First-principles data

Compound  Symmetry  Method  Remark  Mixing enthalpy with respect to R3 InGa2Al3Sb6 and R3 InGa2Al3P6 [meV atom⁻¹]
InGa2Al3Sb2P4  P1  HSE12s  doubtful: it includes the strain energy of another functional's geometry  43.71